{"compound": "the reaction Si3H8* → SiH3SiH2SiH2* + H* on Si-terminated tetragonal MoSi2(112) precovered with 8.1 Cl per nm²", "system": "1.24 nm² cell", "method": "r2SCAN+rVV10//rev-vdW-DF2", "remark": "the same calculation in rev-vdW-DF2 missed its lab check on clean surfaces' barriers; the surface itself rearranges; the layer has a lower arrangement that the search missed; the layer rearranges into a higher form than its reference, and a lower one may exist; may include a further rebuilding of the surface", "activation barrier from the adsorbed reactant [eV]": 1.59}
{"compound": "reaction Ru(PhEt)(chd)* → Ru(PhEt)* + chd* on Ru(10-15) precovered with 5.9 O per nm²", "system": "1.69 nm² cell, PhEt: ethylbenzene, chd: 1,3-cyclohexadiene", "method": "r2SCAN+rVV10//rev-vdW-DF2", "remark": "the same calculation in rev-vdW-DF2 missed its lab check on clean surfaces' barriers; a bond is so stretched that an adsorbate may be little more than its pieces; the layer rearranges into a higher form than its reference, and a lower one may exist; the barrier may be far too high, as the path may not begin at the reactant's lowest pose; the search may have missed a lower arrangement of the layer; only an estimate, as no saddle converged", "activation barrier from the adsorbed reactant [eV]": 1.05}
{"compound": "bond-breaking step H₂O* → OH* + hydrogen adatom on iridium (111) with a preadsorbed CH₂CHCH₂ density of 2.9 nm⁻²", "system": "surface cell area 1.03 nm²", "method": "optB88-vdW//rev-vdW-DF2", "remark": "the same calculation in rev-vdW-DF2 missed its lab check on clean surfaces' barriers", "activation barrier from the adsorbed reactant [eV]": 0.66, "reverse activation barrier from the separately adsorbed products [eV]": 0.67}
{"compound": "reaction Rh(EtCp)(CO)2* → Rh(CO)2* + (EtCp)* on Rh(111) precovered with 5.7 NH per nm²", "system": "surface cell area 1.57 nm²", "method": "rev-vdW-DF2", "remark": "this method missed its lab check on clean surfaces' barriers; DFT didn't follow the whole path", "activation barrier from the adsorbed reactant [eV]": 1.44, "energy of the transition state relative to the gas-phase reactant [eV]": -1.03, "energy of the transition state less that on the clean surface, both relative to the gas [eV]": 2.01}
{"compound": "the reaction H2O* → OH* + H* on Si-terminated IrSi(011) (axes b < a < c) precovered with 5.1 OH per nm²", "system": "1.57 nm² cell", "method": "rev-vdW-DF2", "remark": "this method missed its lab check on clean surfaces' barriers", "activation barrier from the adsorbed reactant [eV]": 1.02, "energy of the transition state relative to the gas-phase reactant [eV]": 0.32}
{"compound": "surface reaction cyclo[CH₂CH₂CH₂CH₂CH₂](ads) → cyclo[CH₂CH₂CH₂CH₂CH](ads) + H(ads) on RuAl(110) with mixed Al/Ru termination", "method": "r2SCAN+rVV10//rev-vdW-DF2", "remark": "the same calculation in rev-vdW-DF2 missed its lab check; the slab's lower magnetic state isn't used", "activation barrier from the adsorbed reactant [eV]": 0.68, "energy of the transition state relative to the gas-phase reactant [eV]": -0.14}
{"compound": "reaction Ti(N(CH3)2)2Cl2* → Ti(CH3NCH2)(N(CH3)2)Cl2* + H* on Si/Ti-terminated Ti5Si3(0001)", "method": "rev-vdW-DF2", "remark": "this method missed its lab check; the program warned about an electronic state; the barrier may be far too high, as the path may not begin at the reactant's lowest pose; it probably has a faster way to split", "activation barrier from the adsorbed reactant [eV]": 0.47, "energy of the transition state relative to the gas-phase reactant [eV]": -2.92}
{"compound": "the reaction HCO* → CH* + O* on Mo(110) precovered with 10.7 O per nm²", "system": "1.12 nm² cell", "method": "optB88-vdW//rev-vdW-DF2", "remark": "the same calculation in rev-vdW-DF2 missed its lab check on clean surfaces' barriers; the layer has a lower arrangement that the search missed", "activation barrier from the adsorbed reactant [eV]": 0.58, "reverse activation barrier from the separately adsorbed products [eV]": 1.92, "energy of the transition state less that on the clean surface, both relative to the gas [eV]": 0.81}
{"compound": "Al(CH₃)F* → Al(CH₃)* + F* over the clean Al-terminated D023-ZrAl₃(110) surface", "method": "r2SCAN+rVV10//rev-vdW-DF2", "remark": "the same calculation in rev-vdW-DF2 missed its lab check", "activation barrier from the adsorbed reactant [eV]": 0.50}
{"compound": "reaction SiH₃OC(CH₃)(CHC(CH₃)(O))* ⟶ acac* + SiH₃* on a NiSi(010) slab terminated by Ni and Si (cell axes ordered b < a < c)", "system": "acac: acetylacetonate", "method": "RPBE//rev-vdW-DF2", "remark": "a lower, chelated state may have been missed", "activation barrier from the adsorbed reactant [eV]": 0.47}
{"compound": "elementary step CHCHN* + * → C₂H₂* + N* on NiAl(100) with Al termination", "method": "RPBE//rev-vdW-DF2", "remark": "a much lower path may exist", "activation barrier from the adsorbed reactant [eV]": 1.89}
{"compound": "reaction SiOC(CH3)(CHC(CH3)(O))* → acac* + Si* on Sc/Si-terminated ScSi(010) (axes c < a < b)", "system": "acac: acetylacetonate", "method": "RPBE//rev-vdW-DF2", "activation barrier from the adsorbed reactant [eV]": 0.12}
{"compound": "the reaction Ti(C6H6)2* → Ti(cyclo[CCHCHCHCHCH])(C6H6)* + H* on Si-terminated C54-TiSi2(111) precovered with 13.2 H per nm²", "system": "1.82 nm² cell", "method": "rev-vdW-DF2", "remark": "this method missed its lab check on clean surfaces' barriers; the surface itself rearranges; the layer rearranges into a lower form than its reference; the layer has a lower arrangement that the search missed; counts from the reactant's rearranged layer; the search may have missed a lower arrangement of the layer; may include a further rebuilding of the surface", "activation barrier from the adsorbed reactant [eV]": 0.93}
{"compound": "dissociation of CH₂CH* into C₂H₂* and H* on the Si-terminated HfSi(210) surface (lattice parameters b < c < a)", "method": "rev-vdW-DF2", "remark": "this method missed its lab check", "activation barrier from the adsorbed reactant [eV]": 1.01}
{"compound": "cleavage of H from cyclo[CCH₂CHCHCHCHCH₂CH]*, yielding cyclo[CCCH₂CHCHCHCHCH₂]* and H*, on the (101) facet of Al/Cu-terminated θ-CuAl₂", "method": "rev-vdW-DF2", "remark": "this method missed its lab check; the surface itself rearranges", "activation barrier from the adsorbed reactant [eV]": 1.43}
{"compound": "the reaction AlH2(N(CH3)3)* → AlH2* + N(CH3)3* on Al/Cu-terminated η2-CuAl(001) (axes b < c < a)", "method": "r2SCAN+rVV10//rev-vdW-DF2", "remark": "the same calculation in rev-vdW-DF2 missed its lab check", "activation barrier from the adsorbed reactant [eV]": 0.96}
{"compound": "dissociation of adsorbed Si₃H₈ into adsorbed SiH₃SiH₂SiH₂ and adsorbed H on Ni-terminated δ-Ni₂Si(100), axes ordered b < a < c, at a CH₂CHCH₂ precoverage of 2.9 nm⁻²", "system": "surface cell area 1.05 nm²", "method": "r2SCAN+rVV10//rev-vdW-DF2", "remark": "the same calculation in rev-vdW-DF2 missed its lab check on clean surfaces' barriers; the layer rearranges into a higher form than its reference, and a lower one may exist; an adsorbate has partly split; it may split as it lands", "activation barrier from the adsorbed reactant [eV]": 0.34}
{"compound": "the reaction cyclo[C(CH2CH3)CH2CH2CH2CH2]* → cyclo[C(CH2CH3)CH2CH2CH2CH]* + H* on Co/Si-terminated CoSi2(110)", "method": "optB88-vdW//rev-vdW-DF2", "remark": "the same calculation in rev-vdW-DF2 missed its lab check", "activation barrier from the adsorbed reactant [eV]": 0.71}
{"compound": "reaction Mo(NH3)Cp2* → Mo(NH2)Cp2* + H* on Mo/N-terminated β-Mo2N(001)", "method": "r2SCAN+rVV10//rev-vdW-DF2", "remark": "the same calculation in rev-vdW-DF2 missed its lab check; an adsorbate's ring lies on the surface, and has nearly left its metal", "activation barrier from the adsorbed reactant [eV]": 0.78}
{"compound": "elementary step Al(Me-amd)(C₂H₅)₂* → Al(C₂H₅)₂* + Me-amd* on the Al-terminated Ni₂Al₃(10-11) surface", "system": "Me-amd: N,N'-dimethylacetamidinate", "method": "optB88-vdW//rev-vdW-DF2", "remark": "the same calculation in rev-vdW-DF2 missed its lab check", "activation barrier from the adsorbed reactant [eV]": 0.88, "energy of the transition state relative to the gas-phase reactant [eV]": -1.57}
{"compound": "decomposition of chemisorbed or physisorbed HCO to surface-bound CH and O on Hf/N-terminated HfN(100)", "method": "RPBE//rev-vdW-DF2", "activation barrier from the adsorbed reactant [eV]": 1.39}
{"compound": "Al(CH₃)₂Cl* dissociation to Al(CH₃)Cl* and CH₃* on Al-precovered, Al-terminated Al₃Ti(110) (17.1 added atoms/nm²)", "system": "surface cell area 1.4 nm²", "method": "optB88-vdW//rev-vdW-DF2", "remark": "the same calculation in rev-vdW-DF2 missed its lab check on clean surfaces' barriers; the barrier may be too high, as the path starts above the reactants' lowest state", "activation barrier from the adsorbed reactant [eV]": 0.46, "energy of the transition state relative to the gas-phase reactant [eV]": -0.58}
{"compound": "CH₄* → CH₃* + H* on Si-terminated NbSi₂(10-12) with 15.6 Si/nm² preadsorbed", "system": "surface cell area 1.53 nm²", "method": "optB88-vdW//rev-vdW-DF2", "remark": "the same calculation in rev-vdW-DF2 missed its lab check on clean surfaces' barriers; an adsorbed state may be short-lived; the layer has a lower arrangement that the search missed; the layer is metastable", "activation barrier from the adsorbed reactant [eV]": 2.03}
{"compound": "surface reaction SiH₃N(CH₃)₂* → N(CH₃)₂* + SiH₃* over Si-terminated tetragonal WSi₂(112) pre-covered by 14.5 F atoms per square nanometre", "system": "surface cell area 1.24 nm²", "method": "RPBE//rev-vdW-DF2", "remark": "the surface itself rearranges; the layer rearranges into a higher form than its reference, and a lower one may exist; the layer has a lower arrangement that the search missed; the barrier may be too high, as the path starts above the reactants' lowest state; may include a further rebuilding of the surface; the reactant is unbound in this method, so this means little", "activation barrier from the adsorbed reactant [eV]": 3.00}